DFT results

crystal & system & functional & remark & mean Born effective charge of Ba along a [e] & mean Born effective charge of Ba along b [e] & mean Born effective charge of Ba along c [e] & mean Born effective charge of Ca along a [e] & mean Born effective charge of Ca along b [e] & mean Born effective charge of Ca along c [e] \\
\hline
Ba-doped rock-salt CaO (4 Ba replacing Ca in 16 formula units) & one special quasirandom structure, stress-free, space group P1, pseudo-cubic axes ordered a ≤ b ≤ c & PBEsol on r2SCAN+rVV10 geometries & not checked against measurements & 2.92 & 2.70 & 2.66 & 2.36 & 2.37 & 2.37 \\